Simulation summary

## CaMg₅Se₆ (space group C2/m, #12), -1% biaxial strain in the (100) plane
GGA-PBEsol results
remark: without LO-TO splitting
highest-frequency Γ mode without LO–TO splitting: 318 1/cm